{"compound": "ZrWC2", "space_group": "P-6m2", "method": "DFT (PBE)", "remark": "doubtful: it includes the strain energy of another functional's geometry", "ΔE_f [eV/atom]": -0.43}
{"compound": "ZnSe", "space_group": "P6_3/mmc", "method": "PW91", "ΔE_f [eV/atom]": -0.41, "experimental value": "ZnSe (F-43m): formation enthalpy = -163 kJ/mol (298 K)"}
{"compound": "ordered Ta0.5Nb0.5Mo", "space_group": "Cmm2", "method": "DFT (PBEsol)", "ΔE_f [eV/atom]": -0.07}
{"compound": "LaNbSe4", "space_group": "C2/c", "method": "SevenNet-0 (machine-learned potential)", "ΔE_f [eV/atom]": -1.18}
{"compound": "VTa2C3", "space_group": "P-3m1", "method": "PET-OMat-S (machine-learned potential)", "ΔE_f [eV/atom]": -0.56}
{"compound": "WGeC2", "space_group": "P3m1", "method": "DFT (r2SCAN)", "ΔE_f [eV/atom]": 0.55}
{"compound": "K4Cl3F", "space_group": "Pm-3m", "method": "DFT (PBE)", "ΔE_f [eV/atom]": -2.11}
{"compound": "InN", "method": "SevenNet-0 (machine-learned potential)", "ΔE_f [eV/atom]": 0.04, "experimental value": "formation enthalpy = -4.2 kcal/mol, or -0.0911 eV/atom (298 K)"}